Y2ZrIr4Ge3 (space group P-4m2, no. 115) | r2SCAN | unscreened Drude plasma energy: 3.02 eV | lowest bare plasma energy over all polarisations: 2.40 eV | lowest plasmon excitation energy: 17.56 eV | fraction of incident sunlight absorbed by an opaque specimen: 52 % | visible light transmittance of a 10 nm film: 29 % | hyperbolic bandwidth: 0.00 eV
MgNbCo2 (space group Fm-3m, no. 225) | r2SCAN | unscreened Drude plasma energy: 3.82 eV | lowest plasmon excitation energy: 15.31 eV | fraction of incident sunlight absorbed by an opaque specimen: 44 % | visible light transmittance of a 10 nm film: 14 % | mean imaginary dielectric constant ε₂ due to interband transitions at wavelengths of 800 to 2500 nm: 21
Y2IrPd (space group Fm-3m, no. 225) | r2SCAN | unscreened Drude plasma energy: 5.54 eV | lowest plasmon excitation energy: 10.59 eV | plasmonic FOM (−Re ε/Im ε) at 633 nm: 0.48 | fraction of incident sunlight absorbed by an opaque specimen: 41 % | visible light transmittance of a 10 nm film: 38 % | mean imaginary dielectric constant ε₂ due to interband transitions at wavelengths of 800 to 2500 nm: 24
CoPt3 (space group Pmm2) | r2SCAN | unscreened Drude plasma energy: 5.78 eV | lowest bare plasma energy over all polarisations: 4.92 eV | plasmonic FOM (−Re ε/Im ε) at 633 nm: 0.59 | fraction of incident sunlight absorbed by an opaque specimen: 28 % | visible light transmittance of a 10 nm film: 17 % | hyperbolic bandwidth: 0.00 eV
Ba2AgIn3Ga4 (space group P-4m2, no. 115) | r2SCAN | unscreened Drude plasma energy: 4.16 eV | lowest bare plasma energy over all polarisations: 3.03 eV | lowest plasmon excitation energy: 11.06 eV | plasmonic FOM (−Re ε/Im ε) at 633 nm: 0.03 | fraction of incident sunlight absorbed by an opaque specimen: 39 % | visible light transmittance of a 10 nm film: 21 %
YAg5Zn7 (space group Imm2, no. 44) | r2SCAN | unscreened Drude plasma energy: 4.56 eV | lowest bare plasma energy over all polarisations: 4.36 eV | lowest plasmon excitation energy: 9.78 eV | plasmonic FOM (−Re ε/Im ε) at 633 nm: 1.8 | fraction of incident sunlight absorbed by an opaque specimen: 22 % | visible light transmittance of a 10 nm film: 38 %
orthorhombic Er5Si4 | r2SCAN | unscreened Drude plasma energy: 1.75 eV | lowest bare plasma energy over all polarisations: 1.29 eV | lowest plasmon excitation energy: 15.19 eV | fraction of incident sunlight absorbed by an opaque specimen: 52 % | visible light transmittance of a 10 nm film: 25 % | hyperbolic bandwidth: 0.00 eV
Ag2InGeS4 (space group I-4) | r2SCAN | unscreened Drude plasma energy: 1.86 eV | lowest bare plasma energy over all polarisations: 1.43 eV | lowest plasmon excitation energy: 0.70 eV | interband threshold energy Eib: 1.21 eV | transparency window width above the plasmon energy: 0.51 eV | fraction of incident sunlight absorbed by an opaque specimen: 77 %
La6GaSn (space group P4/mmm, no. 123) | r2SCAN | unscreened Drude plasma energy: 3.74 eV | lowest plasmon excitation energy: 9.98 eV | plasmonic FOM (−Re ε/Im ε) at 633 nm: 0.38 | fraction of incident sunlight absorbed by an opaque specimen: 35 % | visible light transmittance of a 10 nm film: 21 % | hyperbolic bandwidth: 0.00 eV
La2IrCl (space group R-3m, no. 166) | r2SCAN+rVV10 | unscreened Drude plasma energy: 2.44 eV | lowest bare plasma energy over all polarisations: 0.96 eV | lowest plasmon excitation energy: 11.34 eV | fraction of incident sunlight absorbed by an opaque specimen: 60 % | visible light transmittance of a 10 nm film: 66 % | hyperbolic bandwidth: 0.00 eV
CaAu7Zn5 (space group Imm2, no. 44) | r2SCAN | unscreened Drude plasma energy: 5.81 eV | lowest bare plasma energy over all polarisations: 5.55 eV | plasmonic FOM (−Re ε/Im ε) at 633 nm: 1.2 | fraction of incident sunlight absorbed by an opaque specimen: 23 % | visible light transmittance of a 10 nm film: 25 % | hyperbolic bandwidth: 0.00 eV
ScAu8Ga2 (space group C2/m, no. 12) | r2SCAN | unscreened Drude plasma energy: 4.05 eV | lowest bare plasma energy over all polarisations: 3.29 eV | lowest plasmon excitation energy: 10.81 eV | plasmonic FOM (−Re ε/Im ε) at 633 nm: 0.38 | fraction of incident sunlight absorbed by an opaque specimen: 33 % | visible light transmittance of a 10 nm film: 17 %